orthorhombic B1 Cs1 O3 Rb2 (Pmmn); r²SCAN; electron mass (along b) 0.43 m_e; electron mass (along c) 0.48 m_e; electron mass (along a) 0.50 m_e
trigonal lead plutonium titanium oxide PbPuTiO<sub>6</sub> (P-31c); r²SCAN; electron mass (in the ab plane) 29 m_e; electron mass (along c) 41 m_e
monoclinic sodium vanadium oxide NaV<sub>2</sub>O<sub>4</sub> (C2/c); r2SCAN+U; electron mass (along c) 2.4 m_e; electron mass (along b) 3.3 m_e
CrF3·2H2O (P21/c); r2SCAN+U+rVV10; electron mass (along [101]) 0.74 m_e
laurionite-type Pb(OH)Br; r²SCAN; electron mass (along b) 0.46 m_e; electron mass (along a) 0.93 m_e; electron mass (along c) 2.7 m_e
triclinic calcium ruthenium oxide CaRuO<sub>4</sub> (P-1); r²SCAN; electron mass (at 34° from c) 8.5 m_e; electron mass (at 21° from the normal to the ac plane) 31 m_e
monoclinic C<sub>2</sub>H<sub>8</sub>CuMoN<sub>2</sub>O<sub>4</sub> (P2<sub>1</sub>/c); r2SCAN+rVV10; electron mass (along b) 10 m_e; electron mass (at 4° from a) 16 m_e
tetragonal sodium silver lead fluoride NaAgPbF<sub>6</sub> (P4<sub>2</sub>nm); r²SCAN; electron mass (in the ab plane) 0.75 m_e; electron mass (along c) 0.70 m_e
orthorhombic barium lanthanum nickel selenide BaLaNiSe<sub>3</sub> (Cmcm); r2SCAN+rVV10; electron mass (along b) 1.7 m_e; electron mass (along a) 1.7 m_e; electron mass (along c) 2.3 m_e
orthorhombic ordered K<sub>0.5</sub>Li<sub>0.5</sub>YSe<sub>2</sub> (Cmcm); r2SCAN+rVV10; electron mass (along a) 0.28 m_e; electron mass (along b) 0.74 m_e; electron mass (along c) 2.1 m_e
trigonal Ge1 O6 Pa1 Sc1 (P-31c); r²SCAN; electron mass (in the ab plane) 40 m_e; electron mass (along c) 23 m_e
monoclinic Br2 Ca2 O2 (C2/m); r2SCAN+rVV10; electron mass (along b) 0.46 m_e; electron mass (along a) 50 m_e
trigonal F6 Ge1 Tl2 (P-3m1); r²SCAN; electron mass (in the ab plane) 0.51 m_e; electron mass (along c) 0.69 m_e
monoclinic sodium terbium bismuth selenide Na<sub>3</sub>TbBi<sub>2</sub>Se<sub>6</sub> (C2/m); r2SCAN+rVV10; electron mass (along b) 0.34 m_e; electron mass (along a) 0.35 m_e; electron mass (normal to the ab plane) 8.4 m_e
Cs2MnVS4 (Fddd); r2SCAN+rVV10; electron mass (along a) 0.99 m_e; electron mass (along b) 7.9 m_e; electron mass (along c) 26 m_e
orthorhombic B1 Ga1 O4 Sr1 (Pbam); r²SCAN; electron mass (along c) 0.45 m_e; electron mass (along a) 0.54 m_e; electron mass (along b) 0.55 m_e